DFT results

RPBE against the same mixture relaxed again run on KMoO3 (Pm-3m), compare: mixture finished: RPBE energy relative to the mixture of competing phases = 133 meV/atom
RPBE against the same mixture relaxed again run on Li3Y13O10N6 (P4/mmm), compare: mixture finished: RPBE energy relative to the mixture of competing phases = 69 meV/atom
RPBE against the same mixture relaxed again run on Zn8Si18O41(BO3)2 (C2), compare: mixture finished: RPBE energy relative to the mixture of competing phases = 12 meV/atom
RPBE against the same mixture relaxed again run on CaNbN2 (R-3m), compare: mixture finished: RPBE energy relative to the mixture of competing phases = 73 meV/atom
RPBE against the same mixture run on Ga3O4 (C2/m), compare: mixture finished: RPBE energy relative to the mixture of competing phases = -24 meV/atom
RPBE against the same mixture relaxed again run on Ba8Fe7GaSi4O28 (P2), compare: mixture finished: RPBE energy relative to the mixture of competing phases = -11 meV/atom
RPBE against the same mixture relaxed again run on LiMgGa10O16 (C2221), compare: mixture finished: RPBE energy relative to the mixture of competing phases = 31 meV/atom
RPBE against the same mixture relaxed again run on Ta3Al2 (Cmmm), compare: mixture finished: RPBE energy relative to the mixture of competing phases = 29 meV/atom